Calculated properties

| Crystal | Space group | Method | Theoretical band gap [eV] |
|---|---|---|---|
| CsBiZnF6 | No. 163 | hybrid DFT (HSE06) | 6.0 |
| κ-sodium disilicate | - | hybrid DFT (HSE06) | 6.4 |
| NiAuSe4 | No. 10 | hybrid DFT (HSE06) | 0.0 |
| TlAm2F8 | No. 12 | hybrid DFT (HSE06) | 0.0 |